Calculated properties

At the transition-state theory on rev-vdW-DF2//r²SCAN+rVV10 level, the reaction Mo(CO)6 → Mo(CO)5* + CO* at a full inhibitor layer of pyridine (bound by pyridine → C5H4N* + ½ H2; 4.5 per nm²) on bare TiN(100) (1.78 nm² cell, gas at 10 Pa) (remark: not checked against measurements; from a constrained structure, not a true saddle; the inhibitors move aside, over an unknown barrier; with estimated vibrations) shows a log10 of the reaction probability per collision (250 °C) of -46.3.
According to transition-state theory on r²SCAN+rVV10, the reaction Mo(PhEt)2 → C16H19Mo* + H* (by C-H scission; Mo(PhEt)2 = bis(ethylbenzene)molybdenum) on bare Co(0001) (1.47 nm² cell, gas at 10 Pa) (remark: this method missed its lab check on sticking probabilities; a higher saddle may lie on the way; a lower path may exist; a structure isn't fully relaxed; with estimated vibrations) has a log10 of the reaction probability per collision (250 °C) of 0.0.
At the transition-state theory on rev-vdW-DF2//r²SCAN+rVV10 level, the reaction [C6H6N]* + MoCl5 → Cl* + [C6H6N]MoCl4 at a full inhibitor layer of aniline (bound by aniline → C6H6N* + H*; 4.5 per nm²) on bare C54-TiSi2(001) (1.57 nm² cell, gas at 10 Pa) (remark: not checked against measurements; from a constrained structure, not a true saddle; the slab has a lower form; with estimated vibrations) shows a log10 of the reaction probability per collision (400 °C) of -16.5.
At the transition-state theory on r²SCAN+rVV10 level, the reaction Mo(PhEt)2 → Mo(PhEt)* + PhEt (Mo(PhEt)2 = bis(ethylbenzene)molybdenum) on Si(100)-(2×1), with one Cl on each dimer atom (1.18 nm² cell, gas at 10 Pa) (remark: this method missed its lab check on sticking probabilities; a lower path may exist; a structure isn't fully relaxed; from a constrained structure, not a true saddle; its electronic state is in doubt; with estimated vibrations) shows a log10 of the reaction probability per collision (250 °C) of -19.4.
According to transition-state theory on ωB97M-V//r²SCAN+rVV10, the reaction [C6H6N]* + HfCl4 → Cl* + [C6H6N]HfCl3 at a full inhibitor layer of aniline (bound by aniline + NH2* → C6H6N* + NH3; 3.8 per nm²) on aminated monoclinic HfO2(001), with 3.8 bridging NH2 and 3.8 bridging OH per nm² (1.06 nm² cell, gas at 10 Pa) (remark: not checked against measurements; no saddle was found; the products lie above the transition state; the slab has a lower form; with estimated vibrations) has a log10 of the reaction probability per collision (250 °C) of -9.3.
At the transition-state theory on rev-vdW-DF2//r²SCAN+rVV10 level, the reaction MoCl5 → MoCl4* + Cl* at a full inhibitor layer of (dimethylamino)trimethylsilane (bound by SiMe3(NMe2) → SiC3H9* + C2H6N*; 1.1 per nm²), less one molecule per cell, on (2×1)-O/Mo(110) with 1/2 ML of O at 3-fold sites (surface cell area 1.82 nm², p = 10 Pa) (remark: not checked against measurements; an upper limit; with estimated vibrations) shows a log10 of the reaction probability per collision (400 °C) of 0.0.
According to transition-state theory on optB88-vdW//r²SCAN+rVV10, the reaction O-H* + Mn(iPr-amd)2 → O-Mn(iPr-amd)* + HiPr-amd (Mn(iPr-amd)2 = bis(N,N'-diisopropylacetamidinato)manganese) on methylated a-SiO2 (SiOCH model) with 2.8 Si-CH3 and 1.4 OH per nm² (surface cell area 1.45 nm², p = 10 Pa) (remark: r2SCAN+rVV10 missed its lab check on sticking probabilities; an upper limit; no saddle was found; one patch of a glass that a learned potential made; the slab may have a lower form) has a log10 of the reaction probability per collision (250 °C) of 0.0.
According to transition-state theory on optB88-vdW//r²SCAN+rVV10, the reaction Mo(cht)(CO)3 → Mo(cht)(CO)2* + CO* (Mo(cht)(CO)3 = tricarbonyl(cycloheptatriene)molybdenum) at a full inhibitor layer of 3-hexyne (bound by hexyne → C6H9* + ½ H2; 3.4 per nm²), less one molecule per cell, on bare W(110) surface (surface cell area 1.48 nm², p = 10 Pa) (remark: not checked against measurements; from a constrained structure, not a true saddle; the rate leaves out the wait in a deeper state, so may be far too fast; the top may be a constrained point on the way into the layer; with estimated vibrations) has a log10 of the reaction probability per collision (250 °C) of -4.3.
According to transition-state theory on r²SCAN+rVV10, the reaction C4H12NSi* + NH3 → C4H14N2Si + H* at a full inhibitor layer of bis(dimethylamino)dimethylsilane (bound by SiMe2(NMe2)2 → SiC4H12N* + C2H6N*; 1.3 per nm²) on clean distorted cubic-phase TaN(100) (surface cell area 1.54 nm², p = 10 Pa) (remark: this method missed its lab check on layers' densities and losses; from a constrained structure, not a true saddle; its electronic state is in doubt; the ideal slab's distortion is peculiar to this cell; with estimated vibrations) has a log10 of the reaction probability per collision (250 °C) of -18.8.
According to transition-state theory on r²SCAN+rVV10, the reaction AlHMe2 → AlHMe* + Me* (AlHMe2 = hydridodimethylaluminium) on bare Ru(0001) surface (surface cell area 1.01 nm², p = 10 Pa) (remark: this method missed its lab check on sticking probabilities; an upper limit; no saddle was found) has a log10 of the reaction probability per collision (250 °C) of 0.0.